First-principles data

Calculations on K2InPuO6 [Fm-3m] with DFT-r2SCAN yield an energy above hull of 2 meV/atom, a cohesive energy of 4.63 eV/atom, a density of 6.15 g/cm³ and a formation energy with spin-orbit coupling of -2.256 eV/atom. With r²SCAN+rVV10 shifted to the HSE06 gap, we obtain for RbCdAs [P6_3/mmc] a calculated onset above band gap of 0.01 eV, an onset of direct absorption at 10 per μm of 1.20 eV, a direct absorption at 589 nm of 12 per μm and an efficiency of an ideal solar cell 0.5 μm thick by direct absorption of 13.9 %. With DFT-r2SCAN, we obtain for Ni3Si [P6_3/mmc] a formation energy of -0.41 eV per atom. Measurements on Ni3Si (Pm-3m) find a formation enthalpy of -149 kJ/mol (298 K). With r²SCAN+rVV10, we obtain for GeAs [R-3m] a states at the Fermi level of 0.044 per eV per atom. Calculations on C16H14ClNO3S [P1] with r²SCAN+rVV10 shifted to the HSE06 gap yield a refractive index at long wavelengths of 1.89, an electronic permittivity of 3.56, a refractive index at 589 nm of 1.99, a birefringence at long wavelengths of 0.611, a birefringence at 589 nm of 0.784 and a Abbe number of 9.4. Calculations on Ba2SiO4 [Pnma] with r²SCAN + spin-orbit coupling yield a valence spin splitting of 0.00 meV, a valence spin splitting coefficient α of 0.00 eV Å, a conduction spin splitting of 0.00 meV and a conduction spin splitting coefficient α of 0.00 eV Å. Calculations on C19H15NOS2 [P2_1] with r²SCAN+rVV10 yield a mean electron effective mass of 4.40 electron masses. With r²SCAN+rVV10, we obtain for Cs2SbBr5 [I4mm] a nearest neighbours (Sb–Br) of 2.53 Å and a nearest neighbours (Cs–Br) of 3.73 Å.